marcasite-type RuSb₂(100) surface, 15.0 Å film by HSEsol (remark: doubtful: the step to a band edge, which was taken from another method's bands, may not hold here) → work function φ 4.9 eV
Si1 Ti1(101̄0) surface (space group P6₃/mmc, hexagonal), 11.8 Å film by PBE → work function φ 4.4 eV
Ag2CuSn (space group P21/m), (010) surface, 9.1 Å film by RPBE → work function φ 4.2 eV
ordered Ta₀.₅Nb₀.₅C(112̄0) surface (space group P6̄m2, hexagonal), 7.6 Å film by PBEsol → work function φ 3.9 eV
Mo1 P1(101̄0) surface (space group P6₃/mmc, hexagonal), 8.3 Å film by LDA → work function φ 5.0 eV
NbMoS4 (space group Cm), sheet, 1 layer by PBE → work function φ 6.0 eV
Ni1 Ru1 Si4(101) surface (space group P4/mmm, tetragonal), 6.4 Å film by PBE → work function φ 5.0 eV
SnSSe, As substituting for Se in a sheet, 8.33% As by PBE (remark: doubtful) → work function φ 5.8 eV